| Crystal | Case | Method | Remark | Peak energy of the O K-edge absorption (5th of 5 peaks) [eV] |
|---|---|---|---|---|
| a-InGaZnO4 (low density, 4.75 g/cc) | O atom (neighbours Zn at 1.95 Å (which has 4 O), Zn at 2.00 Å (4 O), Zn at 2.05 Å (4 O), In at 2.06 Å (6 O)), defect-free quenched configuration #3, spectral broadening 1 eV, measured ZnO peak used as the energy calibration standard | LAK with a full core hole on r²SCAN geometries | such values missed their lab check; a learned potential made the glass | 546.5 |